1. monoclinic hafnium(IV) oxide, pair made of a Ba-for-Hf substitution and a N-for-O substitution, charge +2, spin 1/2, on the O site with 3 Hf at a mean 2.08 Å, about C1 symmetry, nucleus: Hf with 7 O at 2.06 to 2.23 Å and 1 N at 2.67 Å, 2.67 Å from the atom with the most spin: DD-PBE0 on HSE06 geometries (remark: the isotropic part lacks core polarization) isotropic ¹⁷⁷Hf hyperfine coupling a 10.2 MHz, axial ¹⁷⁷Hf hyperfine coupling b (A∥ = a + 2b) 2.20 MHz